reaction IrO(cod)* → Ir(cod)* + O* on Ir(211), cod: 1,5-cyclooctadiene by r²SCAN+rVV10//rev-vdW-DF2 (remark: this method puts whole depositions too far uphill) -> reaction energy (each species adsorbed separately) -0.64 eV